DFT results

We ran r²SCAN on Ca2ScInO (No. 123) and found that its volume is 21 Å³/atom.

When Fr2NaGaCl6 (Fm-3m) is calculated with r2SCAN+rVV10, the energy offset between the first and second valence bands is 0.00 eV.

When Ba3Ca7Ga4 (C2/m) is calculated with r²SCAN, the formation energy is -0.3 eV atom⁻¹.

When C28H16Cu2F8N2O10 (No. 2) is calculated with r2SCAN+rVV10, the N magnetic moment is 0.06 μ_B and the Cu magnetic moment is 0.68 μ_B.